DFT results

With optB88-vdW, we obtain for a substitutional phosphorus impurity at the selenium site (PSe) in ordered HfSe0.5Te1.5 (space group P3m1) (1 in 4) a density of states N(E) averaged over approximately EF ± 0.4 eV of 0.364 states/eV per atom.
With GGA-PBE, we obtain for HfTi2C3 (space group P-3m1) a density of states N(E) averaged over approximately EF ± 0.4 eV of 0.158 states/eV per atom.
Calculations on LaIrSi3 (space group I4mm) with LDA yield a density of states N(E) averaged over approximately EF ± 0.4 eV of 0.328 states/eV per atom.
Calculations on TaWC2 (space group Pmm2) with GGA-PBE yield a density of states N(E) averaged over approximately EF ± 0.4 eV of 0.553 states/eV per atom.
With GGA-PBE, we obtain for a neutral missing silicon atom (VSi) (8-fold site) in C49 titanium disilicide (30-atom cell) a density of states N(E) averaged over approximately EF ± 0.4 eV of 0.327 states/eV per atom.
With r²SCAN, we obtain for Si2GeSn (space group R3m) a density of states N(E) averaged over approximately EF ± 0.4 eV of 0.058 states/eV per atom.
Calculations on LaBC (space group I4mm) with optB88-vdW yield a density of states N(E) averaged over approximately EF ± 0.4 eV of 0.408 states/eV per atom.
With GGA-PBEsol, we obtain for a neutral Hf-on-Ta antisite in HfTaC2 (space group R-3m) (28-atom cell) a density of states N(E) averaged over approximately EF ± 0.4 eV of 0.253 states/eV per atom.
With vdW-DF-cx, we obtain for Sr3Hf2TaO9 (space group P4/mmm) (remark: doubtful: the average over energy may be far from the value at the Fermi level itself, and can even change the other way) a density of states N(E) averaged over approximately EF ± 0.4 eV of 0.141 states/eV per atom.
Calculations on GaAl3N3P (space group P3m1) with MS2 yield a density of states N(E) averaged over approximately EF ± 0.4 eV of 0.055 states/eV per atom.
With LDA, we obtain for a substitutional vanadium impurity at the chromium site in W2MoCrN4 (space group P-3m1) (1 in 4) a density of states N(E) averaged over approximately EF ± 0.4 eV of 0.450 states/eV per atom, a net spin magnetic moment per cell of 0.000 μ_B and a largest on-site spin moment of 0.000 μ_B.
Calculations on neutral boron in an interstitial position (B_i) in WC-type tantalum monoarsenide (36-atom cell) with rev-vdW-DF2 yield a density of states N(E) averaged over approximately EF ± 0.4 eV of 0.241 states/eV per atom.
With r²SCAN, we obtain for ZrTa2C3 (space group Pmmn) (remark: doubtful) a density of states N(E) averaged over approximately EF ± 0.4 eV of 0.268 states/eV per atom.
With LDA, we obtain for B2NAs (space group P3m1) a density of states N(E) averaged over approximately EF ± 0.4 eV of 0.062 states/eV per atom and a largest normal-mode wavenumber at the simulation cell's Brillouin-zone center of 959.9 cm^-1.
Calculations on Ag4AuCuSn6 (space group R-3) with LAK yield a density of states N(E) averaged over approximately EF ± 0.4 eV of 0.350 states/eV per atom.
With LDA, we obtain for VCo3N (space group P4/mmm) a density of states N(E) averaged over approximately EF ± 0.4 eV of 1.199 states/eV per atom, a spin polarization near EF of -26.94 % and a largest on-site spin moment of 1.257 μ_B.
With GFN1-xTB (tight binding), we obtain for tin at a substitutional site (SnGe) (site 1 of 2) in R8 germanium (3.12% Sn) a density of states N(E) averaged over approximately EF ± 0.4 eV of 0.177 states/eV per atom.
Calculations on Co2CrSi (space group Fm-3m) with r²SCAN yield a density of states N(E) averaged over approximately EF ± 0.4 eV of 0.426 states/eV per atom and a largest on-site spin moment of 2.048 μ_B.
Calculations on a substitutional gallium impurity at the silicon site (GaSi) (site 1 of 4) in Ti3IrSi4 (space group Pm) (25% Ga) with r²SCAN (remark: doubtful: the average over energy may be far from the value at the Fermi level itself, and can even change the other way) yield a density of states N(E) averaged over approximately EF ± 0.4 eV of 0.482 states/eV per atom.
Calculations on neutral antimony on the platinum site (SbPt) (next to 6 Bi) in Pt4Bi7Sb (space group R3) (24-atom cell) with GGA-PBEsol yield a density of states N(E) averaged over approximately EF ± 0.4 eV of 0.413 states/eV per atom.
With r2SCAN+SOC, we obtain for neutral niobium on the tantalum site (NbTa) in ordered Ta0.4Nb0.6N (space group P-6m2) (40-atom cell) a density of states N(E) averaged over approximately EF ± 0.4 eV of 0.074 states/eV per atom.
With r2SCAN+rVV10, we obtain for VCo2Sn (space group Fm-3m) a density of states N(E) averaged over approximately EF ± 0.4 eV of 0.634 states/eV per atom, a spin polarization near EF of 98.45 % and a largest on-site spin moment of 1.165 μ_B.
With GGA-PBE, we obtain for La substituting for Ba in BaPtSi3 (space group I4mm) (1 in 5) a density of states N(E) averaged over approximately EF ± 0.4 eV of 0.320 states/eV per atom.
Calculations on columbium with r²SCAN yield a density of states N(E) averaged over approximately EF ± 0.4 eV of 1.338 states/eV per atom.